* Ca2SnMoO6 (P21/c, no. 14): DFT-r2SCAN TC 18 K, molecular-field ordering temperature 26 K, Curie–Weiss θ 26 K, total magnon bandwidth W_mag 14 meV, spin-wave exchange stiffness D 23 meV Å², exchange stiffness A 0.15 pJ/m
* PtCrGeO6 (P42nm, no. 102): DFT-r2SCAN TC 103 K, molecular-field ordering temperature 132 K, Curie–Weiss θ 132 K, total magnon bandwidth W_mag 65 meV, spin-wave exchange stiffness D 148 meV Å², exchange stiffness A 1.3 pJ/m
* Ra2LaIrO6 (Fm-3m, no. 225): DFT-r2SCAN TC 261 K, molecular-field ordering temperature 332 K, Curie–Weiss θ 332 K, total magnon bandwidth W_mag 118 meV
* CsV(SO4)2 (P-3, no. 147): r²SCAN+U TC 2.1 K, molecular-field ordering temperature 4.4 K, Curie–Weiss θ 4.4 K, total magnon bandwidth W_mag 1.7 meV